Simulation summary

Sc2Ir5BeB2 (P4/mbm), interstitial H
functional: r²SCAN
binding energy for single-H insertion: -0.37 eV
ΔV<sub>rel</sub>(H_i): 3.6 Å^3
net cell magnetic moment change ΔM for one added H atom: 0.00 μB

ThIr<sub>2</sub>Si<sub>2</sub> (thorium iridium silicide) (I4/mmm, tetragonal), interstitial hydrogen (H<sub>i</sub>)
functional: r²SCAN
binding energy for single-H insertion: -0.67 eV
ΔV<sub>rel</sub>(H_i): 2.1 Å^3
net cell magnetic moment change ΔM for one added H atom: 0.00 μB

NdRuSi3 (I4mm), interstitial H
functional: r²SCAN
remark: 4f moments left out
binding energy for single-H insertion: -0.36 eV
ΔV<sub>rel</sub>(H_i): 3.0 Å^3
net cell magnetic moment change ΔM for one added H atom: 0.00 μB

cubic Laves phase LaAl2 (Fd-3m), interstitial H
functional: r²SCAN
binding energy for single-H insertion: -0.14 eV
ΔV<sub>rel</sub>(H_i): 3.7 Å^3
net cell magnetic moment change ΔM for one added H atom: 0.00 μB